formula & system & functional & remark & result \\
\hline
Ta-O bond breaking by HF$_2$⁻(aq) in Ta$_2$O$_5$ modeled as a TaO(OH)$_2$-OTaO(OH)$_2$ cluster & 6 further explicit waters, etchant at 1 mol/L, a path on which the metal first binds the new group & LC-ωPBE-D3(BJ)/SMD//B3LYP-D4 & this method missed its lab check; no saddle was found, so a constrained structure stands in for it; includes the metal's uptake of water; the metal may hold too few waters; forms with a further bridge, which can be much lower, were left out & fourth transition-state free energy with respect to infinitely separated reactants (tantalum–oxygen bond cleavage, 25 °C) -107.3 kJ/mol \\
the aqueous cleavage of the Si-O bond of SiF3-OSi(OH)3 (a cluster model of SiO2) by F⁻ & 2 further explicit waters, etchant at 1 mol/L, associative path & LC-ωPBE-D3(BJ)/SMD//B3LYP-D4 & this method missed its lab check; in ωB97M-V/SMD it lies below a neighboring minimum, so is no barrier from that side & fourth transition-state free energy with respect to infinitely separated reactants (silicon–oxygen bond cleavage, 25 °C) -14.4 kJ/mol \\
the aqueous cleavage of the Si-N bond of SiF3-N(SiH3)2 (a cluster model of silicon nitride) by acid hydrolysis with H3O⁺ & 6 further explicit waters, etchant at 1 mol/L, associative path & LC-ωPBE-D3(BJ)/SMD//B3LYP-D4 & this method missed its lab check; probably too high, as the hydronium must stay beside the bond & fourth transition-state free energy with respect to infinitely separated reactants (silicon–nitrogen bond cleavage, 25 °C) 24.0 kJ/mol; Gibbs free energy change from the separated reactants to the product complex at 25 °C -9.3 kJ/mol \\
the aqueous cleavage of the Si-N bond of Si(NH2)2(OH)-NH2 (a cluster model of silicon nitride) by HF with H3PO4 & 3 further explicit waters, etchant at 1 mol/L, its parts already together, associative path & PBE0-D3(BJ)/SMD//B3LYP-D4 & this method missed its lab check & G$_{rel}$ (TS4, Si-O formation, 25 °C, zero at separated reactants) -59.5 kJ/mol; Gibbs free energy of the fifth intermediate (adduct) relative to the separated reactants at 25 °C -102.0 kJ/mol; G(Int6, adduct) − G(separated reactants) at 25 °C -137.0 kJ/mol; Gibbs free energy of TS6 (Si-N bond cleavage) relative to the separated reactants at 25 °C -99.8 kJ/mol; Gibbs free energy change from the separated reactants to the product complex at 25 °C -143.3 kJ/mol \\
Si(NH$_2$)$_2$(OH)-NHSiH$_3$ + H$_3$PO$_4$ reaction in water (Si–N bond breaking, silicon nitride cluster model) & 1 further explicit water, etchant at 1 mol/L, associative path & PBE0-D3(BJ)/SMD//B3LYP-D4 & this method missed its lab check; no saddle was found, so a constrained structure stands in for it & fourth transition-state free energy with respect to infinitely separated reactants (silicon–nitrogen bond cleavage, 25 °C) -42.2 kJ/mol \\
aqueous Si(OH)$_3$-OSi(OH)$_3$ + HF reaction (Si–O cleavage, SiO$_2$ cluster model) & 1 further explicit water, etchant at 1 mol/L, associative path & PBE0-D3(BJ)/SMD//B3LYP-D4 & this method missed its lab check; in ωB97M-V/SMD it lies below a neighboring minimum, so is no barrier from that side & fourth transition-state free energy with respect to infinitely separated reactants (silicon–oxygen bond cleavage, 25 °C) 38.2 kJ/mol \\
the aqueous cleavage of the Si-Si bond of Si(OSiH3)2(SiH3)-SiH3 (a cluster model of silicon under its native oxide) by F⁻ & 3 further explicit waters, etchant at 1 mol/L, associative path & r2SCAN-D4/SMD//B3LYP-D4 & this method missed its lab check; in ωB97M-V/SMD it lies below a neighboring minimum, so is no barrier from that side & G(TS4) − G(separated reactants) for H transfer at 25 °C 43.3 kJ/mol \\
breaking of the Hf–O bond of cluster Hf(OH)$_3$–OZr(OH)$_3$ (model of doped or mixed HfO$_2$) by H$_2$O$_2$ in water without cleaving the O–O bond of H$_2$O$_2$ & 3 further explicit waters, etchant at 1 mol/L, a path on which the metal first binds the new group & ωB97M-V/C-PCM//B3LYP-D4 & this method missed its lab check; includes the metal's uptake of water; the metal may hold too few waters; forms with a further bridge, which can be much lower, were left out & G$_{rel}$ of TS4 (Hf-O scission, H transfer, T = 25 °C, isolated reactants as zero) -93.5 kJ/mol; Gibbs free energy change from the separated reactants to the product complex at 25 °C -114.8 kJ/mol \\